DFT results

According to PBEsol, La2B4O8BrCl (space group P1) has an energy of mixing from LaB2O4Cl and LaB2O4Br in the P-1 structure of 1.445 meV/atom.